lithium hydrosulfide (LiHS) (space group Pmc2<sub>1</sub>, no. 26), -3% uniaxial strain along [010] by TASK -> computed band gap 4.9 eV
zinc selenide (ZnSe), +2.4% uniaxial strain along [110] by HSE06@PBE -> computed band gap 2.3 eV [experiment: unstrained ZnSe (F-43m): band gap = 2.8 eV (0 K)]
PbSi<sub>4</sub>C<sub>7</sub> (space group P-6, no. 174), -0.75% uniaxial strain along [1-100] by HSE06@PBE -> computed band gap 0.7 eV
MoWSe<sub>2</sub>Te<sub>2</sub> (space group P-6m2, no. 187) by HSE06@PBE -> computed band gap 1.2 eV
indium gallium aluminum antimonide InGaAlSb<sub>3</sub> (space group Imm2, no. 44) by HSE06@PBE -> computed band gap 0.8 eV
indium scandium gallium oxide In<sub>2</sub>ScGaO<sub>6</sub> (space group R3, no. 146) by optB88-vdW -> computed band gap 2.2 eV
triclinic nickel metavanadate, +2% uniaxial strain along [001] by r2SCAN -> computed band gap 1.4 eV
tin silicide SnSi<sub>7</sub> (space group P-43m, no. 215), -0.5% biaxial strain in the (001) plane by PBE0 -> computed band gap 1.5 eV